DFT results

Crystal  Functional  Remark  Result
film of RbSmS2(0001) on Mg3Nb6O11(10-10)  r2SCAN+rVV10  -  work of separation W_sep 0.389 J/m²; shortest distance across the interface 2.78 Å; potential step due to the interface dipole -1.56 eV
film of TiSi2(001) (Cmcm) on BeO(10-10)  r2SCAN+rVV10  this method failed a lab check: work of separation  work of separation W_sep 0.735 J/m²
P63/mmc Zn(0001) on R-3m Sr3P2O8(0001)  r2SCAN+rVV10  this method failed a lab check: work of separation  work of separation W_sep 0.482 J/m²
film of YPt3(100) on Sr3Sn2O7(100)  r2SCAN+rVV10  this method failed a lab check: work of separation  work of separation W_sep 2.12 J/m²
film of TmN(100) on BeTe(110)  r2SCAN+rVV10  -  work of separation W_sep 0.593 J/m²; shortest distance across the interface 1.59 Å; potential step due to the interface dipole -1.60 eV
film of K(100) on InGaN2(010) [wurtzite (10-10)]  r2SCAN+rVV10  this method failed a lab check: work of separation  work of separation W_sep 1.14 J/m²
film of Nb3Te4(10-10) on ZrSi(010)  r2SCAN+rVV10  -  work of separation W_sep 1.40 J/m²; shortest distance across the interface 2.72 Å; contact potential difference V_CPD -0.762 eV
film of Mo(110) on Ti2GaC(0001)  r2SCAN+rVV10  -  work of separation W_sep 5.01 J/m²; shortest distance across the interface 2.59 Å; contact potential difference V_CPD -0.0447 eV